Simulation summary

- amorphous multicomponent oxide with In, Ga and Zn cations in a mole ratio of 2:1:2, O atom (neighbours Ga at 1.82 Å (which has 4 O), Zn at 2.00 Å (4 O), In at 2.16 Å (5 O), In at 2.40 Å (6 O)), pristine structure from quench run 7, 1 eV line broadening, absolute energy scale set by the measured peak of ZnO: r2SCAN with a full core hole (remark: such values missed their lab check; a learned potential made the glass) onset of the O K-edge absorption (where the cross-section reaches 0.25 Mb) 532.15 eV, centroid of the O K-edge absorption (over 528 to 548 eV) 538.56 eV, peak energy of the O K-edge absorption (1st of 3 peaks) 533.7 eV, peak energy of the O K-edge absorption (2nd of 3 peaks) 535.6 eV, peak energy of the O K-edge absorption (3rd of 3 peaks) 538.8 eV
- amorphous In-Zn oxide (In:Zn = 2:1), O atom (bonded to 3 In and 1 Zn; 3.06 Å from the defect) at interstitial H (charge -1; as H on metal; nearest metals In at 1.9 Å, In at 2.0 Å, In at 2.2 Å, In at 3.0 Å and Zn at 3.3 Å): LAK on r2SCAN geometries (remark: such values missed their lab check; a learned potential made the glass; usually not the lowest form at this charge; includes a lasting rearrangement of the glass; the sign means little, as η is near 1) quadrupole coupling C_Q of ¹⁷O -2.87 MHz
- interstitial H in amorphous In-Al oxide (In:Al = 2:1): r2SCAN (remark: a learned potential made the glass; not checked against measurements; some of its traps are shallow in r2SCAN, and may ionise in a larger cell) standard deviation over sites of the energy as a hydroxyl beside two trapped electrons less that as a hydride (charge -1) 0.40 eV
- the aqueous cleavage of the Si-O bond of Si(OSiH3)3-OSiH3 (a cluster model of SiO2) by HF2⁻ with NH4⁺, 3 further explicit waters, etchant at 1 mol/L, its parts already together, associative path: r2SCAN-D4/SMD//B3LYP-D4 (remark: this method missed its lab check) Gibbs energy of the reactant complex relative to the separated reactants (25 °C) 32.4 kJ/mol, Gibbs energy of the first transition state relative to the separated reactants (Si-F forms, 25 °C) 51.4 kJ/mol, Gibbs energy of the intermediate relative to the separated reactants (adduct, 25 °C) 35.2 kJ/mol, Gibbs energy of the second transition state relative to the separated reactants (Si-O breaks and 2 H transfers, 25 °C) 52.5 kJ/mol, Gibbs energy of the product complex relative to the separated reactants (25 °C) 15.9 kJ/mol
- ZrC (zirconium carbide) (Fm-3m, No. 225), interstitial Mo atom (Mo_i): r2SCAN (remark: not checked against measurements) solution energy (against bulk Mo) 8.32 eV
- InGaZnO4 (indium gallium zinc oxide) (P2/m, No. 10), Ga–vacancy complex (Ga_Zn–V_In), cation-ordered structure, In site coordinated by 6 O, average distance 2.19 Å, total magnetic moment 2 μB for q = 0 and 1 μB for q = -1: HSE06 + one-dimensional multiphonon theory (remark: one charge is never the lowest (negative U); the same atoms are lower as another defect; the carrier changes its orbital on the way; from an extrapolated curve; such values missed their lab check badly, and real capture can be far faster) direct multiphonon capture cross-section at 300 K (electron capture at charge 0) 1.1e-17 cm², direct multiphonon capture cross-section at 150 K (electron capture at charge 0) 2.4e-18 cm², direct multiphonon capture cross-section at 450 K (electron capture at charge 0) 2.7e-17 cm², direct multiphonon capture coefficient at 300 K (electron capture at charge 0) 2.5e-10 cm³/s, activation energy of the capture cross-section near 300 K (electron capture at charge 0) 0.06 eV
- N_O near the Al2O3/Al0.25Ga0.75N(0001) interface, a-Al2O3/Al0.25Ga0.75N(0001) (Ga face) interface 1, site in the a-Al2O3 1.0 Å from the interface, 2 Al + 1 Ga neighbours: TASK (remark: one site in one model; one charge is only metastable; the glass itself may hold the carrier; the defect moves or rebonds away from this site; includes a wider rearrangement of the stack; not converged with the cell's size; the same calculation in HSE06 missed its lab check) transition level above valence band of Al0.25Ga0.75N (+5/+4) -0.69 eV
- interstitial O near the interface of amorphous Al2O3 on amorphous In3GaZn2O8, 2.6 Å into the amorphous In3GaZn2O8 from interface 2, bonded to 1 O + 1 Zn at charge +1, bonded to 1 Ga + 1 In + 1 Zn at charge -2: HSE06 (remark: one site in one model; the glass itself may hold the carrier; not converged with the cell's size; this method missed its lab check; includes rebonding) vertical level above valence band of amorphous In3GaZn2O8 (charge +1 to 0) 2.92 eV, relaxation energy after the vertical transition (charge +1 to 0) 1.98 eV, mass-weighted displacement ΔQ between the charge states (+1/0) 13.1 amu^½ Å